BCl2H4KZn in P21/m, no. 11 | r2SCAN | density: 2.03 g/cm³
Cu3GeSr2 in Fmmm, no. 69 | r2SCAN | interband ε2 (3 eV): 6.0 | interband ε2 (5 eV): 3.8
BaSn3 in P63/mmc, no. 194 | r2SCAN | absorption of a small sphere in water (400 to 700 nm): 11 μm²/μm³ | absorption of a small sphere in water (700 to 1350 nm): 3.5 μm²/μm³
Ir3Se2Te4 in C2/m, no. 12 | r2SCAN | states at the Fermi level: 0.17 per eV per atom
Ca2TeO5 in C2/c | r2SCAN | mean Bader basin volume (Ca): 12.3 Å³ | mean Bader basin volume (Te): 8.6 Å³ | mean Bader basin volume (O): 13.8 Å³
Al8La3Sr in P3m1, no. 156 | r2SCAN | formation energy: -0.45 eV per atom
Br8PaSrTl2 in P2/m, no. 10 | r2SCAN+rVV10 | electron density of states mass: 7.1 m_e | effective density of conduction states at 300 K: 4.7e+20 per cm³ | distance to the next conduction band of its spin: 0.00 eV | distance to the conduction bottom of the other spin: 0.48 eV | hole density of states mass: 18 m_e | effective density of valence states at 300 K: 1.9e+21 per cm³
CeCl8Na2Ti in P2/m, no. 10 | r2SCAN+U+rVV10 shifted to the HSE06 gap | onset of direct absorption at 1 per μm: 4.53 eV | calculated onset above band gap: 1.51 eV | onset of direct absorption at 10 per μm: 5.87 eV | direct absorption at 589 nm: 0.00 per μm | efficiency of an ideal solar cell 0.5 μm thick by direct absorption: 0.6 %